First-principles data

Crystal  Space group  System  Functional  Calculated E_gap [eV]  measured
Cd2AgCuBa2S5  Cm  -  HSE06  2.05  -
Sr3V2O8  R-3m  -1.2% biaxial strain in the (0001) plane  LDA  3.63  unstrained Sr3V2O8 (rhombohedral, R-3m): optical gap = 3.85 eV (fundamental absorption boundary, optical absorption)